Compound, Case, Method, Remark, Peak total electron-impact ionization cross section [Å²]
gaseous GeEt2Cl2, name: dichlorodiethylgermane, binary-encounter-Bethe (BEB) theory on Hartree-Fock orbitals with an ωB97M-V threshold, this method missed its lab check, 19.9
gaseous GeHBr3, name: tribromogermane, binary-encounter-Bethe (BEB) theory on G0W0 levels//ωB97X-D3(BJ), this method missed its lab check, 16.2